Simulation summary

| Formula | Space group | Functional | Result |
|---|---|---|---|
| CGe$_{8}$Si$_{7}$ | R3m | r2SCAN | theoretical band gap 0.00 eV |
| Cr6SnP | Pm-3 | r2SCAN | formation energy 0.20 eV per atom |